| formula | space group | case | theory | remark | result |
|---|---|---|---|---|---|
| O vacancy near the o-Hf$_{0.5}$Zr$_{0.5}$O$_2$(100)/a-SiO$_2$ interface | - | 1.9 Å into the amorphous SiO2 from interface 1 | r²SCAN | one site in one model; the defect moves or rebonds away from this site; a nearby site is lower; a lower state of another sort isn't counted; the same calculation in HSE06 missed its lab check | Fermi energy, from the orthorhombic Hf$_{0.5}$Zr$_{0.5}$O$_2$ VBM, at which charge states +2 and 0 are equally stable 1.35 eV |
| ZrO$_2$ glass | - | reaction Zr-O + H2S → Zr-SH + H-O of one molecule with one Zr-O bond, at one 2.18 Å bond picked as typical, with the attacked Zr bonded to 7 O, and the leaving O to 3 Zr at angles of 102° and 103° to the bond | r²SCAN+rVV10 | a learned potential made the glass; other bonds change too; the attacked bond doesn't fully break; a higher saddle may lie on the way | change in zero-point energy from the isolated gas molecule and empty glass to the transition state 0.09 eV |
| reaction (Cp)* → cyclo[CCHCHCHCH]* + H* on Si/Ti-terminated C54-TiSi2(131) (axes a < b < c) | - | - | harmonic transition-state theory on r²SCAN+rVV10//rev-vdW-DF2 | the same calculation in rev-vdW-DF2 missed its lab check on barriers | log10 of the forward rate coefficient in s⁻¹ at 200 °C -2.1; log10 of the forward rate coefficient in s⁻¹ at 300 °C 0.5; log10 of the forward rate coefficient in s⁻¹ at 400 °C 2.3; log10 k$_b$ (s⁻¹ per site, unit coverages) at 300 °C 1.2 |
| interstitial H near the interface of SiO$_2$ with Al$_{0.25}$Ga$_{0.75}$N of either polarity | - | 3.4 Å into the Al0.25Ga0.75N from interface 1, the metal face, (0001), of Al0.25Ga0.75N against SiO2, bonded to 1 N at charge +1, bonded to 2 Al + 1 Ga at charge -1 | HSE | one site in one model; the H stays a proton, with its electrons on the stack's own atoms; this method missed its lab check | Fermi contact coupling of 69Ga at the atom carrying the most spin, charge state 0 4721.3 MHz |
| NO adsorption on Ge(100)-2×1 with a single H on each atom of every dimer | - | coverage 0.78 per nm², intact | r²SCAN+rVV10 | at best metastable, as a reacted form is lower in r2SCAN+rVV10 | adsorbate charge state from Bader charge analysis (net charge, electron gain negative) -0.11 e; vacuum level shift ΔE$_{vac}$ due to adsorption 0.06 eV; size of the Hirshfeld-partitioned spin moment on the adsorbed species 0.95 μB |
| a-InGaZnO (In:Ga:Zn = 1:3:2) | - | O atom (bonded to 2 Ga and 1 Zn; 2.12 Å from the defect) at an O vacancy holding one H (charge +1; as H on metal; the missing O was bonded to 2 Ga and 1 Zn; nearest metals Ga at 1.8 Å, Zn at 2.0 Å, Ga at 2.8 Å, Zn at 3.3 Å and Ga at 3.5 Å) | LAK on r²SCAN geometries | such values missed their lab check; a learned potential made the glass; includes a lasting rearrangement of the glass | ¹⁷O quadrupole coupling constant (C_Q) 4.77 MHz |
| α-aluminum oxide | R$\bar{3}$c | Zn$_{Al}$-V$_{O}$ associate, in its lowest form at each charge | HSE | the supercell may bias an open shell's anisotropy; not checked against measurements | (0/-1) charge transition level above the VBM at -1.5% hydrostatic volume change 3.962 eV; (0/-1) charge transition level above the VBM at +1.5% hydrostatic volume change 3.984 eV; defect level E(0/-1) − E$_v$, (001) biaxial strain of -2% 3.855 eV; defect level E(0/-1) − E$_v$, (001) biaxial strain of +2% 3.885 eV; ε(0/-1) − E$_{VBM}$ for the lowest-energy orientation under [100] uniaxial stress at -1% strain 3.955 eV; ε(0/-1) − E$_{VBM}$ for the lowest-energy orientation under [100] uniaxial stress at +1% strain 3.962 eV |
| hexagonal lanthana | P$\bar{3}$m1 | Sb$_{La}$ defect, net spin 0 μB at charge +2 and 1 μB at charge +1, in a metastable form at charge +1 | HISS | one charge is never the lowest (negative U); such values missed their lab check | reorganisation energy λ for q = +2, starting at the q = +1 equilibrium geometry 2.78 eV; reorganisation energy λ for q = +1, starting at the q = +2 equilibrium geometry 1.73 eV |
| clean (101) facet of anatase TiO$_2$ | - | reaction SiCl3* → SiCl2* + Cl* (further dissociation; following Si2Cl6 → SiCl3* + SiCl3*; the grafted Si is bonded to one O of the surface; SiCl3 = trichlorosilyl), 1.16 nm² cell | r²SCAN+rVV10 | not checked against measurements; other bonds change too; the initial surface has a lower form | reaction energy -2.10 eV |
| alpha-quartz silica | - | P$_{Si}$-H$_{i}$ associate, net spin 1 μB at charge -1 and 0 μB at charge -2, in a metastable form at charge -2 | r²SCAN | one charge is never the lowest (negative U); the pair isn't bound at some charges; from an extrapolated curve; such values missed their lab check | reorganisation energy λ for q = -2, starting at the q = -1 equilibrium geometry 1.93 eV |
| HF-induced splitting of the Si–N bond in a water-solvated silicon nitride cluster (Si(NH$_2$)$_3$-NH$_2$) | - | no further explicit waters, etchant at 1 mol/L, associative path | ωB97M-V/SMD//B3LYP-D4 | this method missed its lab check; the change with temperature is unreliable; ωB97M-V's Si-N barriers are far below those from measured etch rates | activation free energy at 80 °C (largest rise from the reactants or any earlier minimum) 32.5 kJ/mol; log10 k (Eyring, per bond, k in s⁻¹, 80 °C, 1 M etchant) 8.1 |
| gaseous Nb(CF3)Cl4 | - | name: tetrachloro(trifluoromethyl)niobium | ωB97M-V//ωB97X-D3(BJ) | - | chlorine 3p content of the orbital vacated by vertical electron removal 34 %; fluorine 2p content of the orbital vacated by vertical electron removal 24 %; carbon 2p content of the orbital vacated by vertical electron removal 16 %; niobium 4d content of the orbital vacated by vertical electron removal 14 %; carbon 2s content of the orbital vacated by vertical electron removal 8 %; r$_{rms}$ (ionized orbital, vertical ionization) 2.1 angstrom |